DFT results

amorphous HfSiO4, reaction Si-O + CH3OH → Si-OCH3 + H-O of one molecule with one Si-O bond, at one 1.59 Å bond picked for a low product, with the attacked Si bonded to 4 O, and the leaving O to 1 Si and 1 Hf at an angle of 103° to the bond; PBE0-D3(BJ) on r²SCAN+rVV10 geometries (remark: barely checked against measurements; a learned potential made the glass; other bonds change too; probably about 0.2 eV too low, to judge by coupled cluster on molecules; the search is unsure in glasses with a metal; includes the molecule's move from another atom, where it may react more easily; leaves out any barrier to the bond's final parting); E_act with respect to the molecule's most favorable state next to the bond: 0.59 eV
reaction Pt(acac)2(g) → Pt(s) + 3 C2H2(g) + 4 CO(g) + 4 H2(g), acac: acetylacetonate; RPBE//rev-vdW-DF2 (remark: this method missed its lab check, putting depositions too far uphill); ΔE_rxn (electronic): 10.72 eV; Gibbs reaction energy at 200 °C, all gases at 1 bar each: 2.24 eV; Gibbs reaction energy at 300 °C, all gases at 1 bar each: 0.77 eV; Gibbs reaction energy at 400 °C, all gases at 1 bar each: -0.71 eV